Computed values

Fe3Co2 in I4/mmm by DFT (r2SCAN) → electronic density of states near the Fermi level (within about 0.2 eV) 0.421 states/eV per atom, degree of spin polarisation around EF -36.43 %, largest atomic spin magnetic moment 3.020 μB
V2ZnN in R-3m, (11-20) surface, 8.6 Å film by SG4 (remark: doubtful: it includes the strain energy of another functional's geometry) → γ_surf 2.6 J/m2
MgCd2Se2Te in #156, (11-20)-oriented surface, 6.6 Å thin film by rMS-RPBEl → ionization energy 5.5 eV
Sr4YSe5 in I4/m, Zr substituting for Sr, 1 in 16 by DFT (PBEsol) → substitution energy 2.4 eV
IrRh3 in #221, (111)-oriented surface, 10.9 Å thin film by hybrid DFT (HSE06) → work function Φ 5.1 eV
AgCuCdSiS4 in #82 by DFT (r2SCAN) → unit cell dimension a 5.555 Å, lattice parameter c 10.66 Å
PtNi5Al6 in #65, neutral C interstitial (C_i), relative to the pure elements, supercell of 36 atoms by MS-PBEl (remark: doubtful: it includes the strain energy of another functional's geometry) → defect formation enthalpy ΔHf 3.0 eV
LaRhNiAl2 in #67, Cu at the Rh position (Cu_Rh), 1/6 substitution by hybrid DFT (HSE06) → electronic density of states near the Fermi level (within about 0.4 eV) 0.510 states/eV per atom
ordered Hg0.4Zn0.6S0.8Se0.2 in #8 by optPBE-vdW → theoretical maximum gap around the Fermi energy 0.641 eV, theoretical energy separation between the highest filled and lowest empty states 0.641 eV
CaY2HfAs4 in P2/m, neutral Y vacancy (site 1 of 2), 32-atom cell by HSEsol → electronic density of states near the Fermi level (within about 0.4 eV) 0.236 states/eV per atom
Sr4YTe5 in #87, (110)-oriented surface, 21.7 Å thin film by MS0 (remark: doubtful: it includes the strain energy of another functional's geometry) → γ_surf 0.5 J/m2
ZrWGe in #62 by hybrid DFT (HSE06) → theoretical bandgap energy 0.0 eV
Ta5NbW3Ru3 in #6, neutral vacant W site (Va_W) (site 3 of 3), 24-atom host supercell by vdW-DF3-opt1 (remark: doubtful: the average over energy may be far from the value at the Fermi level itself, and can even change the other way) → electronic density of states near the Fermi level (within about 0.4 eV) 0.533 states/eV per atom
La2Pt2Pd4B in #139, Zn at the Pt position (Zn_Pt), 1/8 substitution by HISS → electronic density of states near the Fermi level (within about 0.4 eV) 0.259 states/eV per atom
Rh5NiIn6 in #10, (001)-oriented surface, 6.8 Å thin film by DFT (r2SCAN) → electronic density of states near the Fermi level (within about 0.2 eV) 0.422 states/eV per atom
Ti2Mo3S10 in #8, freestanding sheet, 2 monolayers by rVV10 → work function Φ 6.2 eV
MnVSn2Se8 in #2 by r2SCAN+rVV10 (remark: not the ground state) → density 5.741 g/cm3, mean nearest-neighbor separation 2.559 Å, unit cell dimension a 6.875 Å, b-axis length 6.985 Å, lattice parameter c 7.437 Å, mean interatomic distance between manganese and its 6 nearest neighbouring atoms 2.536 Å
TiV5Sn2 in #115, neutral vacant Sn site (Va_Sn), 32-atom host supercell by OFR2 → electronic density of states near the Fermi level (within about 0.4 eV) 1.147 states/eV per atom
TiZnGa in P-6m2, (11-20) surface, 16.7 Å film by DFT (r2SCAN) → γ_surf 1.5 J/m2
ZnSnAsSb in #9, (010)-oriented surface, 8.6 Å thin film by DFT (r2SCAN) → γ_surf 0.6 J/m2
LiHAlPO5 in P-1, neutral Al vacancy (site 1 of 2), 36-atom cell by DFT-LDA → total spin magnetic moment of the cell 2.999 μB
CePd2Si2 in #139, (100)-oriented surface, 8.3 Å thin film by PBEsol+SOC → γ_surf 1.7 J/m2
tricalcium tellurate in #14, P at the O position (P_O) (site 2 of 3), 1/24 substitution by DD-r2SCANH → theoretical energy separation between the highest filled and lowest empty states 3.108 eV, total spin magnetic moment of the cell 1 μB, largest atomic spin magnetic moment 0.476 μB
CaLa2ZrO6 in #14, (010)-oriented surface, 6.0 Å thin film by SG4 (remark: doubtful: it includes the strain energy of another functional's geometry) → γ_surf 1.0 J/m2